We ran HSE06 on r2SCAN geometries on the (111) ISF in AlN (aluminium nitride) (#216) and found that its planar fault energy is -181 mJ/m².
We ran r2SCAN meta-GGA on the four-layer ABC-stacked (cubic) inclusion on (0001) in Zr (zirconium) (#194) (upper and lower faces combined) (remark: not checked against measurements) and found that its planar fault energy is 483 mJ/m² and its unrelaxed fault energy is 487 mJ/m².
When the (111) coherent twin boundary with an anion twin plane in TiN (titanium(III) nitride) (#225) is calculated with PBEsol on r2SCAN geometries (remark: not checked against measurements), the planar fault energy is 698 mJ/m².
When the twin lamella with a thickness of 3d (d = interplanar spacing) on (111) in Pt (platinum) (#225) (upper and lower faces combined) is calculated with RPBE on r2SCAN geometries (remark: not checked against measurements), the planar fault energy is 272 mJ/m².
We ran LDA on r2SCAN geometries on the antiphase boundary with (110) as its boundary plane in SiC (carborundum) (#216) (at +2% equibiaxial in-plane strain, after lateral sliding from ideal registry) (remark: not checked against measurements) and found that its planar fault energy is 1914 mJ/m².
We ran r2SCAN meta-GGA on the I1 stacking fault on (0001) in Ti (titanium) (#194) (2% biaxial compressive strain in the plane) (remark: not checked against measurements) and found that its planar fault energy is 179 mJ/m².
When the I2 stacking fault on (0001) in ZnO (P63mc) (with 2×10²⁰ free holes per cm³) is calculated with HSE06 on r2SCAN geometries (remark: not checked against measurements), the planar fault energy is 81.2 mJ/m².
When the four-layer ABC-stacked (cubic) inclusion on (0001) in InN (indium mononitride) (#186) (upper and lower faces combined) is calculated with PBEsol on r2SCAN geometries (remark: not checked against measurements), the planar fault energy is 137 mJ/m².
We ran HSE06 on r2SCAN geometries on the (111) ISF in GaP (gallium monophosphide) (#216) (2% biaxial compressive strain in the plane) (remark: not checked against measurements) and found that its planar fault energy is 24.8 mJ/m².
We ran LDA on r2SCAN geometries on the intrinsic stacking fault on (111) in C (Fd-3m) (under 3% compressive strain along the plane's normal, counting the work against that constant stress) (remark: not checked against measurements) and found that its planar fault energy is 521 mJ/m².
When the (111) ISF in ZnTe (zinc telluride) (#216) (3% out-of-plane tensile strain, with work against the resulting constant stress counted in the energy) is calculated with HSE06 on r2SCAN geometries (remark: not checked against measurements), the planar fault energy is 12.4 mJ/m².
We ran PBEsol on r2SCAN geometries on the deformation-type (intrinsic) stacking fault on (111) in a random fcc Ag₀.₈₃₃Mg₀.₁₆₇ alloy (in the absence of segregation) (remark: the same calculation in r2SCAN missed its lab check) and found that its fault energy per unit area is 5.3 mJ/m².
We ran LDA on r2SCAN geometries on the coherent twin boundary through the cations on (111) in NbC (Fm-3m) (remark: not checked against measurements) and found that its planar fault energy is 165 mJ/m².
We ran PBEsol on r2SCAN geometries on the extrinsic-type stacking fault on the (111) plane of BN (boron nitride) (#216) (remark: not checked against measurements) and found that its planar fault energy is 157 mJ/m².
When the antiphase boundary with (110) as its boundary plane in ZnSe (zinc monoselenide) (#216) (with in-plane displacement from the ideal configuration, n-type, carrier density 10×10²⁰ cm⁻³) is calculated with LDA on r2SCAN geometries (remark: not checked against measurements), the planar fault energy is 824 mJ/m².
When the twin lamella with a thickness of 3d (d = interplanar spacing) on (111) in Cu (copper) (#225) (upper and lower faces combined) is calculated with LDA on r2SCAN geometries (remark: not checked against measurements), the planar fault energy is 47.0 mJ/m².
We ran LDA on r2SCAN geometries on the extrinsic-type stacking fault on the (111) plane of InSb (indium monoantimonide) (#216) (remark: not checked against measurements) and found that its planar fault energy is 37.4 mJ/m².
When the (111) ISF in AlAs (aluminium arsenide) (#216) (2% biaxial compressive strain in the plane) is calculated with PBEsol on r2SCAN geometries (remark: not checked against measurements), the planar fault energy is 9.1 mJ/m².
When the deformation-type (intrinsic) stacking fault on (111) in a random fcc Ag₀.₇₅Cu₀.₂₅ alloy (in the absence of segregation) is calculated with r2SCAN meta-GGA (remark: this method missed its lab check), the fault energy per unit area is 19.8 mJ/m².
When the (111) coherent twin boundary in Pb (elemental lead) (#225) is calculated with LDA on r2SCAN geometries (remark: not checked against measurements), the planar fault energy is 22.3 mJ/m².
When the antiphase boundary with (112) as its boundary plane in RuGa (#221) (displacement vector 1/2[111̄], after lateral displacement from the ideal structure) is calculated with PBEsol on r2SCAN geometries (remark: the same calculation in r2SCAN missed its lab check), the planar fault energy is 597 mJ/m².
We ran PBEsol on r2SCAN geometries on the (111) coherent twin boundary in Cu₃Pd (#221) (remark: not checked against measurements) and found that its planar fault energy is -8.7 mJ/m².
When the coherent twin boundary on (112) in Mo (Im-3m) (under 2% compressive biaxial strain in the plane) is calculated with r2SCAN meta-GGA (remark: not checked against measurements), the planar fault energy is 593 mJ/m².
When the extrinsic-type stacking fault on the (0001) plane of GaAs (gallium monoarsenide) (#186) is calculated with PBEsol on r2SCAN geometries (remark: not checked against measurements), the planar fault energy is -77.1 mJ/m².
When the I2-type BSF on (0001) in ZnS (zinc(II) sulfide) (#186) is calculated with HSE06 on r2SCAN geometries, the planar fault energy is -6.6 mJ/m².
When the I2-type BSF on (0001) in Os (osmium) (#194) (3% out-of-plane tensile strain, with work against the resulting constant stress counted in the energy) is calculated with r2SCAN meta-GGA (remark: not checked against measurements), the planar fault energy is 604 mJ/m².
When the intrinsic stacking fault on (111) in InAs (F-43m) is calculated with r2SCAN meta-GGA, the planar fault energy is 29.8 mJ/m² and the unrelaxed fault energy is 30.3 mJ/m².
When the superlattice intrinsic stacking fault (SISF) on (111) in Al₃Sc (scandium trialuminide) (#221) (displacement 1/3[1̄1̄2], 3% out-of-plane compression, constant-stress work term included) is calculated with r2SCAN meta-GGA (remark: this method missed its lab check), the planar fault energy is 160 mJ/m².
When the deformation-type (intrinsic) stacking fault on (111) in a random fcc Al₀.₈₃₃Mg₀.₁₆₇ alloy (in the absence of segregation) is calculated with PBEsol on r2SCAN geometries (remark: the same calculation in r2SCAN missed its lab check), the fault energy per unit area is 99.9 mJ/m².
When the (111) ISF in Au (gold) (#225) (2% biaxial compressive strain in the plane) is calculated with RPBE on r2SCAN geometries (remark: not checked against measurements), the planar fault energy is 5.6 mJ/m².
When the antiphase boundary with (110) as its boundary plane in BAs (boron monoarsenide) (#216) (after in-plane rigid-body translation from the ideal structure, hole concentration 2×10²⁰ cm⁻³) is calculated with PBEsol on r2SCAN geometries (remark: not checked against measurements), the planar fault energy is 281 mJ/m².
When the antiphase boundary with (112) as its boundary plane in GaSb (gallium(III) antimonide) (#216) (mean value for two symmetry-inequivalent boundaries) is calculated with r2SCAN meta-GGA (remark: not checked against measurements; the two boundaries charge each other, so it depends on their spacing), the planar fault energy is 303 mJ/m².